Computed values

| crystal | symmetry | case | functional | remark | result |
|---|---|---|---|---|---|
| argutite (germanium dioxide) | - | substitutional nitrogen impurity at the oxygen site, total spin moment of 1 μB in the +4 charge state and 0 μB in the +3 charge state, with a metastable structure in the +3 charge state | DD-r2SCAN | it has rearranged away from the named sites; the same atoms are lower as another defect; one charge is never the lowest (negative U); such barriers missed their lab check, and real ones can be far lower | Eb (Marcus), electron capture, q = +4 0.51 eV; classical hole capture barrier at charge +3 from the configuration coordinate diagram 0.03 eV; hole capture barrier from Marcus theory (initial charge state +3) 0.04 eV |
| CaF2 | Fm-3m | vacancy of Ca, net spin 0 μB at charge 0 and 1 μB at charge -1 | HSE06 | a lower electronic state was found; other motions may carry the capture; one vibration describes it poorly; such barriers missed their lab check, and real ones can be far lower | Eb (Marcus), electron capture, q = 0 0.84 eV |
| diamond cubic Si | Fd-3m | B on Si's site next to Pt on Si's site, net spin 0 μB at charge +1 and 1 μB at charge 0 | HSE06 | such barriers missed their lab check, and real ones can be far lower | Eb (Marcus), electron capture, q = +1 1.88 eV; hole capture barrier from Marcus theory (initial charge state 0) 0.11 eV |
| wurtzite AlN | P63mc | Al on N's site, net spin 3 μB at charge +1 and 2 μB at charge 0 | HISS | the carrier changes its orbital on the way; such barriers missed their lab check, and real ones can be far lower | Eb (Marcus), electron capture, q = +1 0.91 eV |
| beta-Si3N4 | P63/m | Ge on Si's site next to P on Si's site, net spin 0 μB at charge +1 and 1 μB at charge 0 | r2SCAN | one charge is never the lowest (negative U); such barriers missed their lab check, and real ones can be far lower | Eb (Marcus), electron capture, q = +1 0.00 eV; classical hole capture barrier at charge 0 from the configuration coordinate diagram 1.18 eV; hole capture barrier from Marcus theory (initial charge state 0) 1.41 eV |
| sinoite (disilicon dinitride oxide) | - | oxygen-on-nitrogen antisite defect, total spin moment of 0 μB in the -1 charge state and 1 μB in the -2 charge state, with a metastable structure in the -2 charge state | HSE06 | one charge is never the lowest (negative U); one charge would lose its carrier to a band; from an extrapolated curve; such barriers missed their lab check, and real ones can be far lower | Eb (Marcus), electron capture, q = -1 0.43 eV |
| HfO2 | Pca21 | C on O's site, on the O site with 4 Hf neighbours at a mean 2.18 Å, net spin 0 μB at charge +2 and 1 μB at charge +1, in a metastable form at charge +1 | DD-r2SCAN | it has rearranged away from the named sites; such barriers missed their lab check, and real ones can be far lower | Eb (Marcus), electron capture, q = +2 0.12 eV |
| hexagonal La2O3 | P-3m1 | C on La's site, net spin 1 μB at charge 0 and 0 μB at charge -1, in a metastable form at charge 0 | HISS | it has rearranged away from the named sites; one charge is never the lowest (negative U); other motions may carry the capture; one vibration describes it poorly; such barriers missed their lab check, and real ones can be far lower | Eb (Marcus), electron capture, q = 0 0.05 eV |
| anatase (titanium dioxide) | - | substitutional chromium impurity at the titanium site, total magnetic moment 2 μB for q = +2 and 1 μB for q = +1 | r2SCAN | the same atoms are lower as another defect; the spin is unsure; from an extrapolated curve; such barriers missed their lab check, and real ones can be far lower | Eb (Marcus), electron capture, q = +2 0.73 eV |
| zinc-blende gallium arsenide | - | gallium-on-arsenic antisite defect paired with an arsenic monovacancy, total spin moment of 1 μB in the -2 charge state and 0 μB in the -3 charge state, with a metastable structure in the -2 charge state | HSE06 | one charge is never the lowest (negative U); the same atoms are lower as another defect; the carrier moves to other atoms on the way, and a lower barrier may exist; such barriers missed their lab check, and real ones can be far lower | hole capture barrier from Marcus theory (initial charge state -3) 0.81 eV |
| cubic yttrium oxide | - | substitutional copper impurity at the yttrium site, Y site, CN = 6 (O), d_avg = 2.28 Å, M = 2 μB (q = 0), 1 μB (q = -1), metastable at q = -1 | r2SCAN | such barriers missed their lab check, and real ones can be far lower | Eb (Marcus), electron capture, q = 0 1.06 eV |
| HZO | Pc | substitutional silicon impurity at the hafnium site, total spin moment of 0 μB in the 0 charge state and 1 μB in the -1 charge state, with a metastable structure in the 0 charge state | r2SCAN | the host also self-traps holes; from an extrapolated curve; such barriers missed their lab check, and real ones can be far lower | hole capture barrier from Marcus theory (initial charge state -1) 0.78 eV |
| diamond-cubic Ge | Fd-3m | C on Ge's site next to N on Ge's site, net spin 1 μB at charge -2 and 0 μB at charge -3 | DD-r2SCAN | it has rearranged away from the named sites; one charge is never the lowest (negative U); other motions may carry the capture; depends on the cell's size; such barriers missed their lab check, and real ones can be far lower | hole capture barrier from Marcus theory (initial charge state -3) 0.70 eV |
| zirconium silicate | I4_1/amd | zirconium monovacancy, total magnetic moment 1 μB for q = +1 and 0 μB for q = 0 | HSE06 | the carrier changes its orbital on the way; such barriers missed their lab check, and real ones can be far lower | hole capture barrier from Marcus theory (initial charge state 0) 0.01 eV |
| bixbyite indium oxide | Ia-3 | substitutional iridium impurity at the indium site, In sublattice position coordinated by 6 O atoms, mean separation 2.18 Å, total spin magnetization 2 μB (charge state +2), 1 μB (charge state +1) | HSE06 | the host also self-traps holes; such barriers missed their lab check, and real ones can be far lower | hole capture barrier from Marcus theory (initial charge state +1) 0.05 eV |
| InGaZnO4 | P2/m | N on O's site next to a vacancy of Zn, with its cations ordered, on the O site with 2 Ga + 2 Zn neighbours at a mean 1.99 Å, net spin 2 μB at charge +1 and 1 μB at charge 0 | r2SCAN | one charge is never the lowest (negative U); from an extrapolated curve; such barriers missed their lab check, and real ones can be far lower | Eb (Marcus), electron capture, q = +1 0.13 eV; classical hole capture barrier at charge 0 from the configuration coordinate diagram 0.01 eV; hole capture barrier from Marcus theory (initial charge state 0) 0.01 eV |